Computed values

formula & symmetry & theory & ΔE_f [eV atom⁻¹] \\
\hline
monoclinic Cu2Ag2Ba2Se3S & No. 8 & DFT-PBEsol & -0.86 \\